Simulation summary

silicon (Si), interstitial H, net magnetization 0 μB (q = +1), 1 μB (q = 0) by DD-r²SCAN + one-dimensional multiphonon theory with HSE06 coupling (remark: one charge is never the lowest (negative U); from an extrapolated curve; other routes probably dominate; such values missed their lab check badly, and real capture can be far faster) -> direct multiphonon capture cross-section at 300 K (electron capture at charge +1) 7.4e-16 cm²
alpha-quartz silicon dioxide, Y dopant on a Si site, net magnetization 2 μB (q = +1), 1 μB (q = 0) by DD-r²SCAN + one-dimensional multiphonon theory with HSE06 coupling (remark: it has rearranged away from the named sites; the same atoms are lower as another defect; from an extrapolated curve; other routes probably dominate; such values missed their lab check badly, and real capture can be far faster) -> direct multiphonon capture cross-section at 300 K (hole capture at charge 0) 1e-17 cm²
alpha-Al2O3 (space group R-3c), Ru on Al's site, net spin 1 μB at charge -4 and 0 μB at charge -5 by DD-r²SCAN + one-dimensional multiphonon theory with HSE06 coupling (remark: one charge is never the lowest (negative U); an unsure charge correction; the repulsion is overstated; such values missed their lab check badly, and real capture can be far faster) -> direct multiphonon capture cross-section at 300 K (electron capture at charge -4) 3.9e-21 cm²
gallium(III) nitride (GaN), Pt dopant on a Ga site, net magnetization 3 μB (q = 0), 2 μB (q = -1) by r²SCAN + one-dimensional multiphonon theory with HSE06 coupling (remark: the carrier changes its orbital on the way; from an extrapolated curve; such values missed their lab check badly, and real capture can be far faster) -> direct multiphonon capture cross-section at 300 K (electron capture at charge 0) 2.5e-15 cm²
monoclinic hafnia, Ni dopant on a Hf site, net magnetization 2 μB (q = 0), 1 μB (q = -1) by DD-r²SCAN + one-dimensional multiphonon theory with HSE06 coupling (remark: the spin is unsure; a lower electronic state was found; the carrier changes its orbital on the way; the host also self-traps holes; from an extrapolated curve; near or past the s-wave limit, so it only shows fast capture; such values missed their lab check badly, and real capture can be far faster) -> direct multiphonon capture cross-section at 300 K (hole capture at charge -1) 3.9e-13 cm²
4H-silicon carbide, Ag dopant on a Si site, at the h site of Si, total magnetic moment 3 μ_B for q = 0 and 2 μ_B for q = -1 by HSE06 + one-dimensional multiphonon theory (remark: the spin is unsure; other routes probably dominate; such values missed their lab check badly, and real capture can be far faster) -> direct multiphonon capture cross-section at 300 K (hole capture at charge -1) 5.3e-23 cm², direct multiphonon capture cross-section at 150 K (hole capture at charge -1) 5.4e-23 cm², direct multiphonon capture cross-section at 450 K (hole capture at charge -1) 9.7e-23 cm², direct multiphonon capture coefficient at 300 K (hole capture at charge -1) 4.8e-16 cm³/s, activation energy of the capture cross-section near 300 K (hole capture at charge -1) 0.02 eV
HZO (HfZrO4) (space group Pc), Mg dopant on a Hf site, net magnetization 1 μB (q = -1), 0 μB (q = -2) by DD-r²SCAN + one-dimensional multiphonon theory with HSE06 coupling (remark: one charge is never the lowest (negative U); the host also self-traps holes; from an extrapolated curve; near or past the s-wave limit, so it only shows fast capture; such values missed their lab check badly, and real capture can be far faster) -> direct multiphonon capture cross-section at 300 K (hole capture at charge -2) 7.4e-13 cm²
InGaZnO4 (space group P2/m), Ag on Ga's site, with its cations ordered, net spin 1 μB at charge -1 and 0 μB at charge -2 by HSE06 + one-dimensional multiphonon theory (remark: depends on where the coupling is taken; such values missed their lab check badly, and real capture can be far faster) -> direct multiphonon capture cross-section at 300 K (electron capture at charge -1) 4.5e-19 cm², direct multiphonon capture cross-section at 150 K (electron capture at charge -1) 6.4e-21 cm², direct multiphonon capture cross-section at 450 K (electron capture at charge -1) 2.9e-18 cm², direct multiphonon capture coefficient at 300 K (electron capture at charge -1) 1.1e-11 cm³/s, activation energy of the capture cross-section near 300 K (electron capture at charge -1) 0.14 eV
monoclinic gallium(III) oxide, interstitial N, net spin moment: 1 μB for charge 0, 0 μB for charge -1, metastable defect configuration for charge 0 by HISS + one-dimensional multiphonon theory with HSE06 coupling (remark: the carrier changes its orbital on the way; the host also self-traps holes; from an extrapolated curve; other routes probably dominate; near or past the s-wave limit, so it only shows fast capture; such values missed their lab check badly, and real capture can be far faster) -> direct multiphonon capture cross-section at 300 K (hole capture at charge -1) 7.1e-18 cm²
sinoite (disilicon dinitride oxide), Zn dopant on a Si site, net spin moment: 2 μB for charge 0, 1 μB for charge -1, metastable defect configuration for charge -1 by HISS + one-dimensional multiphonon theory with HSE06 coupling (remark: from an extrapolated curve; near or past the s-wave limit, so it only shows fast capture; such values missed their lab check badly, and real capture can be far faster) -> direct multiphonon capture cross-section at 300 K (hole capture at charge -1) 1.5e-14 cm²
indium(III) phosphide (InP), In vacancy defect, net magnetization 1 μB (q = -2), 0 μB (q = -3) by HSE06 + one-dimensional multiphonon theory (remark: the carrier changes its orbital on the way; such values missed their lab check badly, and real capture can be far faster) -> direct multiphonon capture cross-section at 300 K (electron capture at charge -2) 1.2e-17 cm², direct multiphonon capture cross-section at 150 K (electron capture at charge -2) 6.5e-18 cm², direct multiphonon capture cross-section at 450 K (electron capture at charge -2) 1.4e-17 cm², direct multiphonon capture coefficient at 300 K (electron capture at charge -2) 4.9e-10 cm³/s, activation energy of the capture cross-section near 300 K (electron capture at charge -2) 0.02 eV
zinc blende SiGe, interstitial vanadium, ordered alloy, total magnetic moment 2 μB for q = +1 and 1 μB for q = 0, metastable configuration for q = +1 by HSE06 + one-dimensional multiphonon theory (remark: a lower electronic state was found; the spin is unsure; the carrier changes its orbital on the way; from an extrapolated curve; near or past the s-wave limit, so it only shows fast capture; such values missed their lab check badly, and real capture can be far faster) -> direct multiphonon capture cross-section at 300 K (electron capture at charge +1) 2e-13 cm², direct multiphonon capture cross-section at 150 K (electron capture at charge +1) 3.5e-13 cm², direct multiphonon capture cross-section at 450 K (electron capture at charge +1) 1.4e-13 cm², direct multiphonon capture coefficient at 300 K (electron capture at charge +1) 4.2e-06 cm³/s, activation energy of the capture cross-section near 300 K (electron capture at charge +1) -0.02 eV
m-zirconium dioxide, Hg dopant on a Zr site, net magnetization 1 μB (q = -3), 0 μB (q = -4) by HSE06 + one-dimensional multiphonon theory (remark: one charge is never the lowest (negative U); it has rearranged away from the named sites; other routes probably dominate; the repulsion is overstated; such values missed their lab check badly, and real capture can be far faster) -> direct multiphonon capture cross-section at 300 K (electron capture at charge -3) 5.8e-22 cm², direct multiphonon capture cross-section at 150 K (electron capture at charge -3) 2.2e-23 cm², direct multiphonon capture cross-section at 450 K (electron capture at charge -3) 2.5e-21 cm², direct multiphonon capture coefficient at 300 K (electron capture at charge -3) 3.9e-15 cm³/s, activation energy of the capture cross-section near 300 K (electron capture at charge -3) 0.10 eV
hafnium orthosilicate (HfSiO4) (space group I4_1/amd), Al dopant on a Si site, net magnetization 1 μB (q = 0), 0 μB (q = -1) by HISS + one-dimensional multiphonon theory with HSE06 coupling (remark: the same atoms are lower as another defect; the carrier changes its orbital on the way; from an extrapolated curve; near or past the s-wave limit, so it only shows fast capture; such values missed their lab check badly, and real capture can be far faster) -> direct multiphonon capture cross-section at 300 K (hole capture at charge -1) 2.7e-12 cm²
beta-silicon nitride, O dopant on a N site, N site with 3 Si ligands, mean bond length 1.73 Å, net spin moment 0 μB when the charge is +1 and 1 μB when it is 0 by HISS + one-dimensional multiphonon theory with HSE06 coupling (remark: one charge is never the lowest (negative U); one vibration describes it poorly; from an extrapolated curve; other routes probably dominate; such values missed their lab check badly, and real capture can be far faster) -> direct multiphonon capture cross-section at 300 K (electron capture at charge +1) 4.5e-18 cm²
aluminum nitride (AlN), Al vacancy defect, net spin moment: 1 μB for charge -2, 0 μB for charge -3, metastable defect configuration for charge -2 by HSE06 + one-dimensional multiphonon theory (remark: the carrier changes its orbital on the way; from an extrapolated curve; other routes probably dominate; such values missed their lab check badly, and real capture can be far faster) -> direct multiphonon capture cross-section at 300 K (hole capture at charge -3) 4.4e-23 cm², direct multiphonon capture cross-section at 150 K (hole capture at charge -3) 3e-23 cm², direct multiphonon capture cross-section at 450 K (hole capture at charge -3) 1.6e-22 cm², direct multiphonon capture coefficient at 300 K (hole capture at charge -3) 4e-16 cm³/s, activation energy of the capture cross-section near 300 K (hole capture at charge -3) 0.05 eV
bixbyite In2O3 (space group Ia-3), interstitial O, net spin 1 μB at charge -1 and 0 μB at charge -2 by DD-r²SCAN + one-dimensional multiphonon theory with HSE06 coupling (remark: one charge is never the lowest (negative U); the host also self-traps holes; from an extrapolated curve; other routes probably dominate; such values missed their lab check badly, and real capture can be far faster) -> direct multiphonon capture cross-section at 300 K (hole capture at charge -2) 4.6e-19 cm²
rutile titania, Ag dopant on a Ti site, net magnetization 1 μB (q = -2), 0 μB (q = -3) by DD-r²SCAN + one-dimensional multiphonon theory with HSE06 coupling (remark: depends on the cell's size; the host also self-traps holes; from an extrapolated curve; other routes probably dominate; depends on where the coupling is taken; such values missed their lab check badly, and real capture can be far faster) -> direct multiphonon capture cross-section at 300 K (hole capture at charge -3) 1.4e-23 cm²
zinc(II) oxide (ZnO), oxygen divacancy, net magnetization 1 μB (q = +1), 0 μB (q = 0) by r²SCAN + one-dimensional multiphonon theory with HSE06 coupling (remark: one charge is never the lowest (negative U); the pair isn't bound at some charges; other routes probably dominate; depends on where the coupling is taken; such values missed their lab check badly, and real capture can be far faster) -> direct multiphonon capture cross-section at 300 K (hole capture at charge 0) 9.3e-17 cm²
germanium (Ge), substitutional Ti, net magnetization 0 μB (q = 0), 1 μB (q = -1) by r²SCAN + one-dimensional multiphonon theory with HSE06 coupling (remark: other routes probably dominate; such values missed their lab check badly, and real capture can be far faster) -> direct multiphonon capture cross-section at 300 K (electron capture at charge 0) 3e-20 cm²